According to DFT (PBEsol), the band of the O-H stretch of weakly hydrogen-bonded OH bonded to Si (one mode per cell) at the reacting site before the step O-HfCl3* + iPrOH → O-HfCl2(OiPr)* + HCl (earlier: HfCl4 binds at O-H and loses Cl as HCl) on α-cristobalite SiO₂(101) surface with 4.9 single silanol groups per nm² (lateral cell size 1.6 nm²) has a mean bond length ⟨r⟩ of the stretching bonds of 0.977 angstrom.